First-principles data

formula	system	functional	remark	mean energy of the third-lowest minority-spin Mn d level in the conduction band (above the valence band edge) [eV]	bottom of the third-lowest minority-spin Mn d level in the conduction band (above the valence band edge) [eV]	top of the third-lowest minority-spin Mn d level in the conduction band (above the valence band edge) [eV]	filling of the third-lowest minority-spin Mn d level in the conduction band [%]	share on Mn of the third-lowest minority-spin Mn d level in the conduction band [%]
β-Ga2O3 (C2/m) with Mn on 4.17% of the Ga sites (1.6×10²¹ cm⁻³)	periodic array of neutral dopants, site beside 6 O, at the undoped r2SCAN lattice, site symmetry m, no spin-orbit coupling	LAK on r2SCAN geometries	not checked against measurements; another form is close in energy, and other methods may prefer it	6.01	5.68	6.35	0.0	59